Relaxed structures from a DFT study of interstitial H at the Σ9 (221)[1-10] symmetric tilt grain boundary in diamond-cubic Si

They can include metastable forms and reference structures, such as a clean host or a free molecule. Learned potentials proposed many of the starting structures, and made any amorphous part.

A periodic cell (HSi204, charge -1), relaxed in r2SCAN:
205
Lattice="11.549 0 0 0 11.549 0 0 0 31.0026" pbc="T T T"
Si 2.891 7.001 0.305
Si 6.74 7.002 0.305
Si 10.589 7 0.305
Si 0.966 5.691 0.725
Si 4.816 5.691 0.725
Si 8.664 5.69 0.725
Si 0.965 10.113 1.28
Si 4.815 10.117 1.286
Si 8.665 10.117 1.285
Si 2.89 8.856 1.694
Si 6.74 8.858 1.693
Si 10.589 8.856 1.693
Si 2.89 1.597 2.139
Si 6.74 1.597 2.14
Si 10.59 1.597 2.139
Si 0.966 0.391 2.735
Si 4.815 0.394 2.743
Si 8.666 0.394 2.743
Si 0.965 4.901 2.949
Si 4.816 4.901 2.947
Si 8.664 4.901 2.948
Si 2.891 3.608 3.372
Si 6.74 3.607 3.374
Si 10.589 3.608 3.372
Si 2.891 8.111 3.935
Si 6.74 8.114 3.935
Si 10.589 8.111 3.935
Si 0.966 6.809 4.354
Si 4.816 6.809 4.351
Si 8.664 6.81 4.351
Si 0.965 11.277 4.95
Si 4.814 11.284 4.961
Si 8.666 11.284 4.961
Si 2.891 10.001 5.347
Si 6.74 10.004 5.345
Si 10.59 10.001 5.347
Si 2.892 2.954 5.674
Si 6.74 2.954 5.676
Si 10.588 2.955 5.674
Si 0.966 1.696 6.211
Si 4.816 1.701 6.237
Si 8.665 1.701 6.236
Si 0.966 6.157 6.631
Si 4.818 6.157 6.625
Si 8.663 6.157 6.625
Si 2.894 4.862 7.061
Si 6.741 4.86 7.064
Si 10.587 4.862 7.061
Si 2.892 9.369 7.593
Si 6.741 9.374 7.591
Si 10.589 9.368 7.593
Si 0.967 8.088 7.993
Si 4.82 8.089 7.986
Si 8.663 8.089 7.986
Si 0.967 1.033 8.479
Si 4.818 1.053 8.515
Si 8.665 1.053 8.516
Si 2.895 11.302 8.948
Si 10.588 11.303 8.948
Si 6.742 11.305 8.954
Si 2.898 4.213 9.339
Si 6.741 4.214 9.345
Si 10.586 4.213 9.339
Si 0.968 2.95 9.838
Si 4.821 2.96 9.901
Si 8.664 2.96 9.901
Si 0.968 7.459 10.242
Si 4.826 7.462 10.231
Si 8.658 7.463 10.232
Si 2.897 6.184 10.612
Si 6.742 6.176 10.623
Si 10.587 6.184 10.61
Si 2.897 10.652 11.225
Si 6.742 10.656 11.231
Si 10.587 10.651 11.225
Si 4.82 9.35 11.646
Si 8.665 9.35 11.646
Si 0.968 9.357 11.644
Si 0.968 2.243 12.103
Si 4.822 2.313 12.204
Si 8.663 2.313 12.204
Si 2.905 1.012 12.627
Si 6.742 1.016 12.636
Si 10.581 1.012 12.627
Si 2.94 5.541 12.84
Si 6.742 5.528 12.847
Si 10.543 5.542 12.839
Si 0.967 4.342 13.104
Si 4.833 4.314 13.455
Si 8.65 4.314 13.455
Si 0.968 8.628 13.891
Si 4.817 8.618 13.894
Si 8.668 8.618 13.894
Si 2.885 7.365 14.299
Si 6.742 7.358 14.302
Si 10.6 7.365 14.299
H 0.966 3.991 14.702
Si 2.887 0.243 14.864
Si 6.743 0.234 14.864
Si 10.598 0.243 14.863
Si 0.968 10.48 15.288
Si 4.814 10.479 15.285
Si 8.672 10.479 15.285
Si 4.832 4.691 15.806
Si 8.652 4.691 15.806
Si 0.968 4.81 16.137
Si 2.948 6.044 16.24
Si 6.742 6.015 16.227
Si 10.536 6.044 16.24
Si 2.9 1.591 16.793
Si 6.742 1.583 16.789
Si 10.584 1.591 16.793
Si 4.822 2.845 17.206
Si 8.662 2.846 17.206
Si 0.968 2.808 17.288
Si 0.968 10.111 17.642
Si 4.817 10.108 17.641
Si 8.668 10.109 17.641
Si 2.893 11.308 18.247
Si 6.743 11.305 18.246
Si 10.592 11.308 18.248
Si 2.9 6.811 18.475
Si 6.741 6.801 18.455
Si 10.583 6.811 18.475
Si 0.967 8.1 18.878
Si 4.826 8.105 18.889
Si 8.656 8.105 18.889
Si 4.82 3.588 19.448
Si 8.664 3.588 19.448
Si 0.967 3.585 19.504
Si 2.897 4.891 19.868
Si 6.742 4.893 19.862
Si 10.586 4.891 19.868
Si 2.894 0.412 20.47
Si 6.742 0.413 20.467
Si 10.589 0.412 20.47
Si 0.967 1.678 20.886
Si 4.818 1.694 20.855
Si 8.665 1.694 20.855
Si 0.967 8.745 21.184
Si 4.822 8.746 21.193
Si 8.662 8.746 21.193
Si 2.894 9.996 21.745
Si 10.59 9.996 21.745
Si 6.742 10.001 21.751
Si 2.895 5.542 22.143
Si 6.742 5.539 22.139
Si 10.588 5.542 22.142
Si 0.967 6.838 22.572
Si 4.819 6.838 22.577
Si 8.664 6.839 22.577
Si 0.967 2.321 23.122
Si 4.816 2.323 23.101
Si 8.666 2.324 23.101
Si 2.893 3.606 23.5
Si 6.741 3.605 23.497
Si 10.589 3.606 23.5
Si 2.892 10.642 24.026
Si 6.742 10.645 24.03
Si 10.591 10.642 24.026
Si 0.966 0.387 24.471
Si 4.815 0.392 24.463
Si 8.667 0.392 24.463
Si 0.967 7.483 24.853
Si 4.817 7.483 24.856
Si 8.665 7.483 24.856
Si 2.892 8.735 25.414
Si 6.741 8.737 25.416
Si 10.59 8.736 25.413
Si 2.892 4.236 25.745
Si 6.741 4.234 25.744
Si 10.59 4.235 25.745
Si 0.967 5.516 26.129
Si 4.817 5.517 26.13
Si 8.665 5.516 26.13
Si 0.967 1.039 26.743
Si 4.816 1.041 26.738
Si 8.666 1.041 26.738
Si 2.891 2.344 27.156
Si 6.741 2.343 27.154
Si 10.591 2.344 27.156
Si 2.892 9.385 27.717
Si 6.741 9.387 27.718
Si 10.591 9.385 27.717
Si 0.967 10.678 28.143
Si 4.816 10.68 28.141
Si 8.666 10.68 28.14
Si 0.966 6.174 28.348
Si 4.817 6.173 28.349
Si 8.665 6.173 28.349
Si 2.891 7.375 28.952
Si 6.741 7.376 28.953
Si 10.59 7.375 28.952
Si 2.891 3.085 29.397
Si 6.74 3.084 29.397
Si 10.59 3.085 29.398
Si 0.966 4.345 29.804
Si 4.816 4.344 29.805
Si 8.665 4.344 29.804
Si 0.966 11.465 30.364
Si 4.816 11.465 30.366
Si 8.666 11.465 30.365
Si 2.891 1.227 30.785
Si 6.74 1.227 30.786
Si 10.59 1.227 30.785

A periodic cell (HSi204, charge -1), relaxed in r2SCAN:
205
Lattice="11.549 0 0 0 11.549 0 0 0 31.0026" pbc="T T T"
Si 2.887 6.936 0.261
Si 6.736 6.936 0.262
Si 10.585 6.936 0.261
Si 0.962 5.623 0.683
Si 4.811 5.622 0.682
Si 8.661 5.622 0.682
Si 0.961 10.049 1.237
Si 4.811 10.051 1.242
Si 8.661 10.051 1.242
Si 2.886 8.79 1.653
Si 6.736 8.79 1.653
Si 10.586 8.79 1.653
Si 2.886 1.532 2.096
Si 6.736 1.532 2.097
Si 10.586 1.532 2.096
Si 0.962 0.324 2.696
Si 4.811 0.326 2.703
Si 8.662 0.326 2.703
Si 0.962 4.835 2.908
Si 4.811 4.834 2.906
Si 8.661 4.834 2.906
Si 2.886 3.54 3.334
Si 6.736 3.54 3.334
Si 10.586 3.54 3.334
Si 2.887 8.044 3.895
Si 6.736 8.045 3.895
Si 10.586 8.044 3.895
Si 0.962 6.74 4.317
Si 4.812 6.74 4.314
Si 8.661 6.74 4.314
Si 0.962 11.211 4.912
Si 4.811 11.215 4.922
Si 8.662 11.215 4.921
Si 2.886 9.931 5.311
Si 6.736 9.933 5.31
Si 10.586 9.931 5.311
Si 2.886 2.885 5.636
Si 6.736 2.885 5.636
Si 10.586 2.885 5.636
Si 0.962 1.624 6.187
Si 4.811 1.63 6.199
Si 8.661 1.63 6.199
Si 0.962 6.087 6.593
Si 4.811 6.086 6.589
Si 8.661 6.086 6.589
Si 2.887 4.787 7.03
Si 6.736 4.788 7.029
Si 10.586 4.787 7.03
Si 2.886 9.297 7.557
Si 6.737 9.299 7.556
Si 10.587 9.297 7.557
Si 0.962 8.012 7.965
Si 4.812 8.014 7.956
Si 8.661 8.014 7.956
Si 0.962 0.975 8.462
Si 4.811 0.981 8.479
Si 8.661 0.98 8.479
Si 2.888 11.23 8.916
Si 6.736 11.231 8.917
Si 10.585 11.23 8.916
Si 2.884 4.138 9.31
Si 6.736 4.137 9.309
Si 10.588 4.138 9.31
Si 0.962 2.87 9.849
Si 4.811 2.884 9.871
Si 8.662 2.884 9.871
Si 0.962 7.378 10.214
Si 4.811 7.378 10.2
Si 8.662 7.378 10.2
Si 2.891 6.095 10.603
Si 6.737 6.099 10.589
Si 10.583 6.095 10.602
Si 2.894 10.572 11.19
Si 6.737 10.572 11.19
Si 10.579 10.572 11.19
Si 0.962 9.281 11.613
Si 4.815 9.268 11.611
Si 8.658 9.268 11.611
Si 0.962 2.222 12.138
Si 4.813 2.23 12.175
Si 8.66 2.23 12.175
Si 2.884 0.936 12.583
Si 6.737 0.933 12.593
Si 10.589 0.935 12.583
Si 2.888 5.422 12.82
Si 6.737 5.444 12.81
Si 10.586 5.422 12.82
Si 0.962 4.224 13.401
Si 4.822 4.241 13.411
Si 8.652 4.241 13.411
Si 0.963 8.548 13.857
Si 4.799 8.517 13.852
Si 8.675 8.517 13.852
Si 2.862 7.26 14.266
Si 6.737 7.282 14.255
Si 10.612 7.26 14.265
H 0.962 6.028 14.526
Si 6.737 0.149 14.821
Si 2.893 0.173 14.82
Si 10.581 0.172 14.82
Si 0.962 10.415 15.226
Si 4.808 10.387 15.228
Si 8.666 10.387 15.228
Si 0.962 4.768 15.684
Si 4.833 4.617 15.767
Si 8.641 4.617 15.767
Si 2.937 5.935 16.205
Si 6.737 5.932 16.176
Si 10.536 5.935 16.205
Si 2.867 1.531 16.739
Si 6.737 1.501 16.744
Si 10.606 1.531 16.739
Si 0.962 2.845 17.102
Si 4.812 2.76 17.149
Si 8.661 2.76 17.149
Si 0.962 10.027 17.586
Si 4.807 10.026 17.592
Si 8.666 10.026 17.592
Si 2.883 11.241 18.185
Si 6.737 11.222 18.196
Si 10.59 11.241 18.185
Si 2.904 6.725 18.416
Si 6.737 6.726 18.402
Si 10.569 6.726 18.416
Si 0.962 8.011 18.817
Si 4.816 8.024 18.84
Si 8.657 8.024 18.84
Si 0.962 3.51 19.37
Si 4.811 3.512 19.39
Si 8.662 3.513 19.39
Si 2.884 4.812 19.81
Si 6.737 4.816 19.807
Si 10.589 4.812 19.811
Si 2.884 0.343 20.408
Si 6.737 0.339 20.415
Si 10.59 0.343 20.408
Si 0.962 1.631 20.796
Si 4.811 1.621 20.801
Si 8.662 1.621 20.801
Si 0.962 8.668 21.122
Si 4.816 8.677 21.139
Si 8.657 8.677 21.139
Si 2.885 9.927 21.688
Si 6.737 9.931 21.704
Si 10.589 9.927 21.688
Si 2.887 5.465 22.084
Si 6.737 5.468 22.082
Si 10.586 5.465 22.084
Si 0.962 6.765 22.518
Si 4.811 6.766 22.522
Si 8.662 6.766 22.522
Si 0.962 2.251 23.045
Si 4.811 2.252 23.047
Si 8.662 2.252 23.047
Si 2.886 3.535 23.449
Si 6.737 3.536 23.446
Si 10.587 3.535 23.449
Si 2.885 10.573 23.971
Si 6.737 10.577 23.981
Si 10.588 10.573 23.971
Si 0.962 0.323 24.413
Si 4.81 0.323 24.414
Si 8.663 0.323 24.414
Si 0.962 7.413 24.799
Si 4.812 7.412 24.802
Si 8.661 7.412 24.802
Si 2.887 8.668 25.362
Si 6.736 8.668 25.366
Si 10.586 8.668 25.362
Si 2.886 4.165 25.694
Si 6.736 4.166 25.692
Si 10.586 4.165 25.694
Si 0.962 5.449 26.08
Si 4.811 5.449 26.081
Si 8.661 5.449 26.081
Si 0.962 0.972 26.688
Si 4.81 0.973 26.689
Si 8.663 0.973 26.689
Si 2.886 2.277 27.108
Si 6.736 2.276 27.106
Si 10.587 2.277 27.108
Si 2.887 9.319 27.666
Si 6.736 9.319 27.669
Si 10.586 9.319 27.666
Si 0.962 10.614 28.093
Si 4.811 10.614 28.095
Si 8.661 10.614 28.095
Si 0.962 6.105 28.3
Si 4.812 6.105 28.301
Si 8.661 6.105 28.301
Si 2.887 7.311 28.906
Si 6.736 7.311 28.907
Si 10.586 7.311 28.906
Si 6.736 3.017 29.349
Si 2.886 3.017 29.351
Si 10.586 3.017 29.351
Si 0.962 4.279 29.76
Si 4.811 4.278 29.759
Si 8.661 4.278 29.759
Si 0.962 11.397 30.318
Si 4.811 11.397 30.32
Si 8.661 11.397 30.32
Si 2.886 1.162 30.741
Si 6.736 1.162 30.741
Si 10.586 1.162 30.741

A periodic cell (HSi204, charge -1), relaxed in r2SCAN:
205
Lattice="11.549 0 0 0 11.549 0 0 0 31.0026" pbc="T T T"
Si 2.882 6.919 0.253
Si 6.732 6.919 0.252
Si 10.581 6.919 0.252
Si 0.956 5.605 0.673
Si 4.807 5.605 0.673
Si 8.656 5.605 0.673
Si 0.957 10.034 1.233
Si 4.806 10.034 1.233
Si 8.656 10.036 1.231
Si 2.882 8.773 1.645
Si 6.732 8.774 1.643
Si 10.58 8.774 1.643
Si 2.882 1.518 2.084
Si 6.73 1.519 2.085
Si 10.582 1.519 2.085
Si 0.957 0.312 2.691
Si 4.806 0.312 2.691
Si 8.656 0.315 2.688
Si 0.957 4.82 2.899
Si 4.806 4.82 2.899
Si 8.656 4.82 2.899
Si 2.882 3.524 3.323
Si 6.731 3.526 3.326
Si 10.582 3.526 3.326
Si 2.882 8.031 3.889
Si 6.732 8.032 3.885
Si 10.581 8.032 3.885
Si 0.956 6.728 4.307
Si 4.808 6.728 4.307
Si 8.656 6.728 4.305
Si 0.957 11.204 4.912
Si 4.806 11.204 4.912
Si 8.656 11.208 4.907
Si 2.882 9.921 5.301
Si 6.734 9.924 5.295
Si 10.579 9.924 5.295
Si 2.882 2.876 5.625
Si 6.73 2.873 5.63
Si 10.583 2.873 5.63
Si 0.96 1.618 6.192
Si 4.804 1.618 6.192
Si 8.656 1.619 6.192
Si 0.962 6.072 6.58
Si 4.802 6.072 6.58
Si 8.656 6.073 6.579
Si 2.882 4.769 7.026
Si 6.73 4.779 7.02
Si 10.583 4.779 7.02
Si 2.882 9.291 7.548
Si 6.735 9.29 7.54
Si 10.578 9.29 7.54
Si 0.952 8.009 7.937
Si 4.812 8.009 7.937
Si 8.657 8.003 7.944
Si 0.955 0.974 8.475
Si 4.809 0.974 8.475
Si 8.656 0.967 8.473
Si 2.882 11.223 8.912
Si 6.731 11.218 8.908
Si 10.582 11.218 8.908
Si 2.882 4.135 9.317
Si 6.73 4.119 9.298
Si 10.583 4.119 9.298
Si 0.961 2.877 9.868
Si 4.804 2.877 9.868
Si 8.657 2.872 9.864
Si 0.952 7.389 10.183
Si 4.812 7.389 10.183
Si 8.656 7.357 10.188
Si 2.882 6.133 10.541
Si 6.725 6.085 10.576
Si 10.588 6.085 10.576
Si 2.882 10.563 11.189
Si 6.739 10.56 11.184
Si 10.574 10.56 11.184
Si 8.657 9.249 11.594
Si 0.952 9.265 11.605
Si 4.813 9.266 11.605
H 2.882 3.746 11.707
Si 0.955 2.216 12.167
Si 4.809 2.216 12.167
Si 8.656 2.211 12.168
Si 2.882 0.928 12.588
Si 6.731 0.918 12.581
Si 10.582 0.918 12.58
Si 2.882 5.135 12.627
Si 6.739 5.43 12.801
Si 10.574 5.43 12.801
Si 0.898 4.197 13.438
Si 4.866 4.197 13.438
Si 8.657 4.227 13.392
Si 0.989 8.481 13.836
Si 4.775 8.481 13.836
Si 8.657 8.514 13.84
Si 2.882 7.141 14.124
Si 6.727 7.263 14.247
Si 10.586 7.263 14.247
Si 2.882 0.12 14.805
Si 6.729 0.124 14.802
Si 10.585 0.124 14.802
Si 0.959 10.348 15.215
Si 4.805 10.348 15.215
Si 8.657 10.369 15.227
Si 0.948 4.606 15.769
Si 4.816 4.606 15.769
Si 8.656 4.603 15.75
Si 2.882 5.929 16.126
Si 6.734 5.917 16.174
Si 10.579 5.917 16.174
Si 2.882 1.478 16.724
Si 6.731 1.477 16.724
Si 10.582 1.477 16.724
Si 0.956 2.739 17.14
Si 4.808 2.739 17.14
Si 8.656 2.74 17.132
Si 0.957 9.992 17.576
Si 4.806 9.992 17.576
Si 8.656 9.995 17.584
Si 2.882 11.199 18.181
Si 6.73 11.2 18.183
Si 10.583 11.2 18.183
Si 2.882 6.688 18.364
Si 6.734 6.7 18.397
Si 10.578 6.7 18.397
Si 0.962 7.985 18.814
Si 4.801 7.985 18.814
Si 8.656 7.992 18.829
Si 0.958 3.482 19.381
Si 4.805 3.482 19.381
Si 8.656 3.483 19.376
Si 2.882 4.791 19.79
Si 6.731 4.787 19.796
Si 10.581 4.787 19.796
Si 2.882 0.31 20.401
Si 6.731 0.311 20.402
Si 10.582 0.311 20.402
Si 0.958 1.593 20.794
Si 4.806 1.593 20.794
Si 8.656 1.593 20.79
Si 0.959 8.64 21.118
Si 4.805 8.641 21.117
Si 8.656 8.645 21.127
Si 2.882 9.897 21.683
Si 6.729 9.898 21.683
Si 10.584 9.898 21.683
Si 2.882 5.44 22.068
Si 6.731 5.44 22.072
Si 10.581 5.44 22.072
Si 0.957 6.738 22.511
Si 4.806 6.738 22.511
Si 8.656 6.738 22.513
Si 0.957 2.226 23.038
Si 4.806 2.226 23.039
Si 8.656 2.226 23.036
Si 2.882 3.511 23.436
Si 6.731 3.51 23.437
Si 10.581 3.51 23.437
Si 2.882 10.547 23.963
Si 6.73 10.547 23.963
Si 10.582 10.547 23.963
Si 0.957 0.297 24.404
Si 4.806 0.297 24.404
Si 8.656 0.296 24.401
Si 0.957 7.388 24.791
Si 4.806 7.388 24.791
Si 8.656 7.388 24.793
Si 2.882 8.643 25.354
Si 6.731 8.643 25.354
Si 10.581 8.643 25.354
Si 2.881 4.143 25.682
Si 6.731 4.143 25.682
Si 10.581 4.143 25.682
Si 0.957 5.425 26.071
Si 4.806 5.425 26.071
Si 8.656 5.425 26.072
Si 0.957 0.95 26.678
Si 4.806 0.95 26.678
Si 8.656 0.949 26.676
Si 2.882 2.255 27.097
Si 6.731 2.254 27.096
Si 10.581 2.254 27.096
Si 2.882 9.298 27.657
Si 6.731 9.298 27.657
Si 10.581 9.298 27.657
Si 0.957 10.592 28.085
Si 4.806 10.592 28.085
Si 8.656 10.592 28.085
Si 0.957 6.085 28.29
Si 4.806 6.085 28.29
Si 8.656 6.084 28.291
Si 2.882 7.29 28.896
Si 6.731 7.29 28.896
Si 10.581 7.29 28.896
Si 2.881 2.998 29.34
Si 6.731 2.998 29.339
Si 10.581 2.998 29.339
Si 0.957 4.26 29.75
Si 4.806 4.26 29.75
Si 8.656 4.259 29.75
Si 0.957 11.378 30.31
Si 4.806 11.378 30.31
Si 8.656 11.38 30.309
Si 2.882 1.143 30.729
Si 6.731 1.144 30.73
Si 10.582 1.144 30.73

A periodic cell (HSi204, charge -1), relaxed in r2SCAN:
205
Lattice="11.549 0 0 0 11.549 0 0 0 31.0026" pbc="T T T"
Si 2.879 6.922 0.266
Si 6.73 6.922 0.265
Si 10.579 6.92 0.265
Si 0.955 5.608 0.687
Si 4.804 5.609 0.686
Si 8.653 5.608 0.686
Si 0.953 10.038 1.242
Si 4.803 10.038 1.244
Si 8.653 10.038 1.243
Si 2.878 8.778 1.654
Si 6.729 8.778 1.654
Si 10.578 8.776 1.652
Si 2.879 1.52 2.099
Si 6.728 1.52 2.099
Si 10.578 1.521 2.1
Si 0.954 0.314 2.703
Si 4.803 0.314 2.705
Si 8.653 0.314 2.704
Si 0.954 4.821 2.911
Si 4.803 4.822 2.91
Si 8.652 4.821 2.91
Si 2.879 3.527 3.337
Si 6.727 3.528 3.337
Si 10.577 3.528 3.338
Si 2.877 8.035 3.896
Si 6.728 8.035 3.896
Si 10.577 8.032 3.892
Si 0.953 6.73 4.316
Si 4.803 6.733 4.312
Si 8.652 6.73 4.315
Si 0.952 11.204 4.92
Si 4.802 11.204 4.924
Si 8.652 11.204 4.922
Si 2.877 9.922 5.312
Si 6.727 9.922 5.312
Si 10.576 9.919 5.304
Si 2.877 2.873 5.639
Si 6.726 2.874 5.639
Si 10.577 2.874 5.641
Si 0.953 1.616 6.2
Si 4.802 1.618 6.204
Si 8.651 1.618 6.201
Si 0.952 6.077 6.591
Si 4.801 6.082 6.585
Si 8.651 6.078 6.59
Si 2.881 4.782 7.025
Si 6.723 4.782 7.024
Si 10.575 4.779 7.03
Si 10.576 9.286 7.547
Si 2.876 9.29 7.559
Si 6.727 9.291 7.558
Si 0.952 8.005 7.958
Si 4.802 8.007 7.957
Si 8.651 8.006 7.958
Si 0.952 0.971 8.479
Si 4.8 0.968 8.484
Si 8.651 0.969 8.48
Si 2.874 11.22 8.922
Si 6.726 11.22 8.924
Si 10.576 11.214 8.906
Si 2.879 4.131 9.301
Si 6.72 4.131 9.3
Si 10.58 4.127 9.307
Si 0.961 2.877 9.867
Si 4.8 2.874 9.872
Si 8.644 2.883 9.858
Si 0.951 7.375 10.206
Si 4.801 7.374 10.204
Si 8.647 7.37 10.205
Si 2.877 6.09 10.587
Si 6.724 6.087 10.589
Si 10.574 6.09 10.588
Si 2.877 10.57 11.2
Si 6.729 10.566 11.201
Si 10.56 10.551 11.172
Si 0.948 9.268 11.616
Si 4.801 9.264 11.617
Si 8.646 9.252 11.625
Si 0.94 2.217 12.165
Si 4.795 2.21 12.175
Si 8.633 2.22 12.15
Si 10.551 0.927 12.521
Si 2.866 0.926 12.607
Si 6.722 0.924 12.61
Si 2.876 5.43 12.807
Si 6.731 5.433 12.811
Si 10.577 5.436 12.809
Si 0.949 4.22 13.405
Si 4.804 4.225 13.406
Si 8.655 4.221 13.405
Si 0.948 8.517 13.861
Si 4.811 8.522 13.863
Si 8.657 8.573 13.892
Si 2.88 7.262 14.259
Si 6.746 7.272 14.259
Si 10.563 7.269 14.259
H 0.617 1.468 14.598
Si 2.911 0.133 14.83
Si 6.796 0.114 14.829
Si 10.931 0.447 14.788
Si 4.846 10.393 15.233
Si 8.818 10.488 15.202
Si 1.004 10.362 15.254
Si 0.95 4.59 15.766
Si 4.805 4.599 15.767
Si 8.659 4.597 15.769
Si 2.875 5.909 16.182
Si 6.732 5.914 16.178
Si 10.582 5.916 16.181
Si 2.873 1.484 16.749
Si 6.73 1.483 16.738
Si 10.563 1.496 16.841
Si 4.803 2.739 17.155
Si 0.952 2.75 17.182
Si 8.638 2.753 17.178
Si 8.662 9.996 17.54
Si 0.961 10.006 17.609
Si 4.82 10.007 17.589
Si 2.892 11.204 18.204
Si 6.752 11.201 18.189
Si 10.57 11.179 18.226
Si 2.886 6.702 18.409
Si 6.737 6.701 18.407
Si 10.579 6.706 18.409
Si 0.96 7.994 18.838
Si 4.813 7.998 18.827
Si 8.656 8.008 18.82
Si 0.97 3.504 19.41
Si 4.811 3.492 19.397
Si 8.65 3.501 19.412
Si 2.892 4.802 19.825
Si 6.729 4.802 19.824
Si 10.584 4.799 19.817
Si 2.887 0.319 20.421
Si 6.738 0.317 20.409
Si 10.586 0.311 20.431
Si 0.961 1.601 20.808
Si 4.814 1.599 20.806
Si 8.661 1.599 20.809
Si 0.959 8.648 21.141
Si 4.81 8.65 21.133
Si 8.659 8.65 21.129
Si 2.885 9.904 21.699
Si 6.736 9.906 21.694
Si 10.583 9.901 21.71
Si 2.889 5.454 22.098
Si 6.73 5.454 22.096
Si 10.582 5.451 22.091
Si 0.959 6.746 22.533
Si 4.809 6.754 22.535
Si 8.657 6.75 22.527
Si 0.96 2.232 23.053
Si 4.81 2.233 23.051
Si 8.658 2.233 23.053
Si 2.885 3.517 23.453
Si 6.734 3.518 23.453
Si 10.584 3.517 23.451
Si 2.883 10.553 23.979
Si 6.733 10.554 23.976
Si 10.583 10.55 23.987
Si 0.959 0.303 24.419
Si 4.809 0.303 24.416
Si 8.658 0.302 24.418
Si 0.958 7.395 24.812
Si 4.808 7.399 24.813
Si 8.657 7.396 24.808
Si 10.582 8.648 25.377
Si 2.882 8.652 25.373
Si 6.733 8.653 25.371
Si 2.883 4.149 25.698
Si 6.732 4.149 25.698
Si 10.582 4.149 25.697
Si 0.958 5.43 26.087
Si 4.807 5.432 26.087
Si 8.656 5.432 26.085
Si 0.957 0.956 26.693
Si 4.807 0.955 26.691
Si 8.656 0.955 26.692
Si 2.882 2.26 27.111
Si 6.731 2.26 27.111
Si 10.581 2.26 27.11
Si 2.881 9.305 27.675
Si 6.732 9.305 27.674
Si 10.581 9.303 27.677
Si 0.956 10.598 28.1
Si 4.806 10.598 28.099
Si 8.656 10.598 28.101
Si 0.957 6.089 28.305
Si 4.806 6.09 28.305
Si 8.655 6.09 28.304
Si 2.881 7.295 28.911
Si 6.731 7.296 28.91
Si 10.58 7.294 28.911
Si 2.881 3.003 29.353
Si 6.73 3.003 29.353
Si 10.58 3.003 29.353
Si 0.956 4.263 29.764
Si 4.805 4.264 29.764
Si 8.654 4.264 29.763
Si 0.955 11.385 30.323
Si 4.805 11.384 30.323
Si 8.654 11.385 30.323
Si 2.88 1.149 30.744
Si 6.729 1.149 30.744
Si 10.579 1.149 30.744
